- Si(111)–OH at 100% coverage of the Si atop sites, band of the Hf-O stretch of O bonded to Hf and Si (mixed with the motion of the slab's own bonds; one mode per cell) at the reacting site after the step O-H* + HfCl4 → O-HfCl3* + HCl, in-plane cell area of 1.2 nm²: PBEsol (remark: an idealized termination; the product may have lower forms) mean internuclear distance r of the bonds taking part in the stretch 1.951 angstrom
- amorphous SiO2 with a surface OH density of 4.1 nm⁻², band of the symmetric N-C stretch of CH3 bonded to N (mixed with the Si-O stretch of OH bonded to Si; Si-N stretch of N bonded to two C and Si; the lower in wavenumber of 2 such; one mode per cell) at the reacting site after the step O-H* + SiMe2(NMe2)2 → O-SiMe(NMe2)2* + CH4, in-plane cell area of 1.5 nm²: rev-vdW-DF2 (remark: one small patch, and a learned potential made the glass; the product may have lower forms) mean internuclear distance r of the bonds taking part in the stretch 1.477 angstrom